Cs2SrCdCl6 (space group Fm-3m), +0.8% biaxial strain in the (110) plane; PBEsol+D3; average volume per atom: 31.2 Å^3/atom
Sn3SiGe4 (space group Cm); DFT-r2SCAN; shortest bond length from Ge to its first coordination sphere: 2.472 angstrom; longest center-to-vertex distance in the Ge coordination polyhedron: 2.658 angstrom
Ca2Zn3 (space group P-3m1); DFT-HSE06; calculated energy gap: 0.00 eV
CdAuCsSe2 (space group Cmme), -1.5% biaxial strain in the (001) plane; MS2; calculated energy gap: 2.02 eV
BiBa2K2Sb (space group P-4m2); r2SCAN+D3(BJ)-ATM; average volume per atom: 47.0 Å^3/atom
AlGa2Sc2N5 (space group R3m); EV93; conduction-band effective mass: 0.52 m₀
Ru2TaSi (space group P4/mmm); PET-OMAD-S (machine-learned potential); bulk modulus B_0: 260 GPa
PdBaN (space group P4_2/mmc); PBEsol+DMFT; long-time d-shell moment in the paramagnet (maximum over sites): 0.060 Bohr magnetons; instantaneous d-shell moment (maximum over sites): 0.781 Bohr magnetons; quasiparticle mass renormalisation: 1.043
SiC2N4 (space group Pn-3m), at 1 GPa; DFT-PBEsol; calculated min. direct gap: 4.255 eV
Mo2Ge (space group P4/nmm); DFT-r2SCAN; calculated energy gap: 0.00 eV
SnGa2Ni2 (space group P-3m1), -4.5% biaxial strain in the (0001) plane, other dimensions held; r2SCAN+SOC; DOS within ~0.2 eV of E_F: 0.225 states/eV per atom; E_strained − E_unstrained: 61.11 meV/atom; mean in-plane stress σ_∥ (positive = tensile): -16.30 GPa
Cu2In3 (space group P-3m1); DFT (LDA) (remark: without LO-TO splitting); top zone-centre optical mode: 191 cm-1